Compound & Space group & Case & Functional & Remark & Result \\
\hline
Pt4Co4Ge & I4/mmm & - & PBEsol & - & elastic modulus C11 335.4 GPa; elastic modulus C12 146.0 GPa; elastic modulus C13 194.9 GPa; elastic modulus C33 329.1 GPa; elastic modulus C44 136.2 GPa; Voigt-Reuss-Hill Poisson ratio ν_VRH 0.321 \\
trigonal Ga3B5N5As3 & P3m1 & - & rev-vdW-DF2 & - & DOS within ~0.4 eV of E_F 0.304 states/eV per atom \\
tetragonal VAu & P4/mmm & - & PBEsol & without LO-TO splitting & maximum zone-center phonon frequency (no LO-TO splitting) 236 1/cm \\
rhombohedral CsTcF6 & R-3m & +3% biaxial strain in the (0001) plane, other dimensions held & PBEsol & doubtful: the average over energy may be far from the value at the Fermi level itself, and can even change the other way & DOS within ~0.2 eV of E_F 1.982 states/eV per atom \\
trigonal Mo3Se4Te2 & P3m1 & - & r²SCAN+D3(BJ) & - & cell parameter a 3.376 Å; c-axis length 20.71 Å; ρ 6.977 g/cc; mean distance to the closest neighbouring atom 2.593 Å \\
tetragonal HfZn & P4/nmm & - & PBEsol & - & volume per atom 18 A^3/atom \\
ScHfZrTi5 & Amm2 & - & r2SCAN & - & cell parameter a 4.775 Å; cell length b 6.148 Å; c-axis length 10.61 Å; ρ 5.907 g/cc; mean distance to the closest neighbouring atom 2.947 Å \\
tetragonal TmMn2Ge2 & I4/mmm & - & PBEsol & - & formation enthalpy -0.4 eV atom⁻¹ \\